DFT results

[HSE06//r²SCAN+rVV10] hydroxylated β-Ga2O3(010) (initially 5.8 terminal and 5.8 bridging OH/nm²) with 11.6 OH/nm² replaced by F, reaction OH(surface) + HF(g) → F(surface) + H2O(g), A = 1.37 nm² per surface cell (remark: not checked against measurements; a rebuilt layer, which a real surface needn't reach): mean reaction energy (from zero up to this coverage) = -0.15 eV, mean reaction energy (from 8.7 per nm² up to this coverage) = 0.24 eV
[harmonic transition-state theory on optB88-vdW//rev-vdW-DF2] CH3CCH3(ads) → CH3CCH2(ads) + H(ads) on NiSi(111) with mixed Ni/Si termination (remark: the same calculation in rev-vdW-DF2 missed its lab check on barriers): log10 of the forward rate constant in s⁻¹ (200 °C) = 5.4, log10 of the forward rate constant in s⁻¹ (300 °C) = 6.8, log10 of the forward rate constant in s⁻¹ (400 °C) = 7.9, log10 of the backward rate constant in s⁻¹ (300 °C, per site at unit coverages) = -2.0
[a collision-limit estimate on PBE0-D3(BJ)] gas-phase reaction SiMe2 → SiMe + Me (remark: not checked against measurements): log10 of an upper bound on the high-pressure rate constant in s⁻¹ (200 °C) = -15.8, log10 of an upper bound on the high-pressure rate constant in s⁻¹ (300 °C) = -10.0, log10 of an upper bound on the high-pressure rate constant in s⁻¹ (400 °C) = -5.9
[HSE06 on r²SCAN geometries] 4H-SiC (P63mc) with Sb on 6.25% of the C sites (3.0×10²¹ cm⁻³), periodic array of neutral dopants, site beside 4 Si (hexagonal), at the undoped r2SCAN lattice, site symmetry 3m, no spin-orbit coupling (remark: not checked against measurements; another form is close in energy, and other methods may prefer it; the valence band edge is ill-defined): calculated mean energy of the majority-spin Sb p level in the gap (above the valence band edge) = 1.35 eV, calculated bottom of the majority-spin Sb p level in the gap (above the valence band edge) = 1.33 eV, calculated top of the majority-spin Sb p level in the gap (above the valence band edge) = 1.39 eV, filling of the majority-spin Sb p level in the gap = 100 %, share on Sb of the majority-spin Sb p level in the gap = 46 %
[harmonic transition-state theory on optB88-vdW//rev-vdW-DF2] surface reaction RhCl(PF3)2_ads → Rh(PF3)2_ads + Cl_ads on Rh(111) with 10.2 × 10¹⁴ cm⁻² of preadsorbed Si, lateral cell area: 1.57 nm² (remark: the same calculation in rev-vdW-DF2 missed its lab check on clean surfaces' barriers; an adsorbed state may be short-lived; it may split as it lands; no saddle, as the path falls straight to the products; may be too fast, as any rise to the separated fragments isn't counted): log10 of the forward rate constant in s⁻¹ (200 °C) = 9.9, log10 of the forward rate constant in s⁻¹ (300 °C) = 10.3, log10 of the forward rate constant in s⁻¹ (400 °C) = 10.6
[HSE06] Cl on O's site in a stack of orthorhombic Hf0.5Zr0.5O2 between TiN(111) electrodes with 5.6 more O per nm², 1.5 Å from the electrode's outer plane at interface 1, at a site bonded to 2 Hf + 3 Ti, 6.3×10¹³ per cm² (remark: one site in one model; run without spin; not checked against measurements): formation energy at the electrode's Fermi level (against Cl2 molecules and O2 molecules) = 5.29 eV
[r²SCAN on HSE06 geometries] wurtzite GaN, point defect Cu_{Ga}, charge +1, spin 3/2, about C3v symmetry, nucleus: Ga with 4 N at 1.93 to 1.97 Å, 3.2 Å from the atom with the most spin, mean of 9 alike: quadrupole coupling eQVzz/h of ⁶⁹Ga = 8.42 MHz, net spin on the atom (in its Voronoi cell) = 0.001 electrons
[ωB97X-D3(BJ)] gaseous Co(acac)⁻, quartet, anion of: (acetylacetonato)cobalt: shortest Co-O distance (center to ligand) = 2.034 Å, longest Co-O distance (center to ligand) = 2.065 Å, O-Co-O angle = 92 degrees
[r²SCAN+rVV10] bare α-Al2O3(0001), Si atom (in CH3Cl2Si; bonded to C and 2 Cl, and to O of the surface) of reacted SiMeCl3 (split into CH3Cl2Si (on Al and O) and Cl (on Al)), coverage 0.73 per nm² (remark: other products may be lower): bond length Si-C = 1.82 Å, shortest bond length Si-Cl = 2.04 Å, longest bond length Si-Cl = 2.17 Å, bond length Si-O (to the surface) = 1.65 Å, height above the adsorbate-free surface's top heavy atom = 1.8 Å
[HSE06] H_i point defect near the interface of a-HfO2 on a-In2O3, 0.5 Å from interface 2 in a-HfO2, bonded to 1 O for q = +1 and to 2 In for q = -1 (remark: one site in one model; one charge is only metastable; its depth differs with its charge; this method missed its lab check; includes rebonding): vertical level above valence band of amorphous In2O3 (charge 0 to +1) = 0.71 eV, relaxation energy after the vertical transition (charge 0 to +1) = 4.72 eV, mass-weighted displacement ΔQ between the charge states (+1/0) = 7.4 amu^½ Å
[ωB97M-V//ωB97X-D3(BJ)] gas-phase ion-pair dissociation e⁻ + SiH2FBr → SiHFBr⁺ + H⁻ + e⁻ (remark: not checked against measurements): thermochemical threshold energy at 0 K = 11.01 eV
[r²SCAN+rVV10] indium-doped Al0.83Sc0.17N, hexagonal BN-like polymorph with planarity enforced, 8.33% cation-site doping, fully relaxed Al36Sc8In4N48 supercell, one special quasi-random structure: volume per cation site = 21.42 Å³, c/a ratio = 1.265